Si (silicon), indium at a substitutional site next to an interstitial iron atom, charge 0, spin 3/2, about C2v symmetry, nucleus: Fe with 9 Si at 2.42 to 2.81 Å and 1 In at 2.74 Å, part of the defect and with the most spin / PBEsol on HSE06 geometries (remark: transition-metal guests' couplings missed their lab check; the orbital term is left out, and may be large) / A_iso(⁵⁷Fe): -9.53 MHz / axial component T of the ⁵⁷Fe hyperfine tensor (A∥ = a_iso + 2T): -1.29 MHz
anatase titanium dioxide, iron replacing titanium, charge -2, spin 2, about D2d symmetry, nucleus: Fe with 6 O at 2.04 to 2.11 Å, part of the defect and with the most spin / HSE06 (remark: transition-metal guests' couplings missed their lab check; the orbital term is left out, and may be large) / A_iso(⁵⁷Fe): -22.1 MHz / axial component T of the ⁵⁷Fe hyperfine tensor (A∥ = a_iso + 2T): 5.15 MHz